DFT results

At the r2SCAN+U level, ZnNiFeGaO5 (space group P3m1) shows an energy gain ΔE of the spin-spiral (SS) state vs. the lowest collinear state of 0.0 meV per magnetic atom, a spin-spiral turn angle between the closest neighbors that turn, measured from collinear alignment of 0.00 ° and a spin-spiral twist rate q of 0 ° per nm. According to r2SCAN+U, Y2CuO4 (space group Cmce) has an energy gain ΔE of the spin-spiral (SS) state vs. the lowest collinear state of 0.0 meV per magnetic atom, a spin-spiral turn angle between the closest neighbors that turn, measured from collinear alignment of 0.00 ° and a spin-spiral twist rate q of 0 ° per nm.